DFT results

HoB4 (space group P4/mbm); r²SCAN; absorptive part of the interband relative permittivity at 0.5 eV 52; absorptive part of the interband relative permittivity at 0.75 eV 46; absorptive part of the interband relative permittivity at 1 eV 28; absorptive part of the interband relative permittivity at 1.25 eV 16; absorptive part of the interband relative permittivity at 1.5 eV 9.9; absorptive part of the interband relative permittivity at 2 eV 7.3
AuPd<sub>9</sub>Hf<sub>2</sub> (space group P4/mmm); r²SCAN; shear modulus of elasticity 71.4 GPa; modulus of elasticity 190 GPa; Poisson's ratio (μ) 0.33; density 13.3 g/cm3; bulk modulus 182 GPa; A<sub>U</sub> 0.58
RbLi2SbI6 (space group R-3); r2SCAN+rVV10; Rb-site V<sub>zz</sub> -2.49 ×10²¹ V/m²; asymmetry parameter of the electric field gradient at Rb 0.00; absolute value of eQV_zz/h at the rubidium nucleus 8.05 MHz; max. NQR freq. (Rb) 4.02 MHz; Li-site V<sub>zz</sub> 0.00 ×10²¹ V/m²; Sb-site V<sub>zz</sub> -0.46 ×10²¹ V/m²
Sr<sub>2</sub>CsAtO<sub>6</sub> (space group R3); r²SCAN; m*<sub>DOS</sub> (electrons) 1.0 mₑ; conduction band effective density of states N<sub>c</sub> at 300 K 2.7e+19 per cm³; energy offset of the second conduction band from the first 3.90 eV; hole effective mass 9.0 mₑ; valence-band density-of-states effective mass 7.4 mₑ; hole effective density of states (Nv) at 300 K 5.1e+20 per cm³